DFT results

substrate-free HfO2 film with a thickness of 6 cation layers, cut parallel to the (111) plane of the polar Pca21 crystal, polar axis ∥ c, 1×2 cell (90 Å²), OH⁻ adsorption on the (+) face and H⁺ adsorption on the (−) face, 2 each per cell by r²SCAN on r²SCAN+rVV10 geometries (remark: not checked against measurements; sensitive to the arrangement of H) => vacuum level difference between the polar faces (positive minus negative) 0.37 eV
a free-standing (111) film of 8 cation layers cut from polar orthorhombic (Pca21) ZrO2, polar axis c, with 4 H2O taken up on each face per 46 Å² cell by r²SCAN on r²SCAN+rVV10 geometries (remark: not checked against measurements; some molecules are loosely bound and turn easily; sensitive to the arrangement of H) => vacuum level difference between the polar faces (positive minus negative) -4.23 eV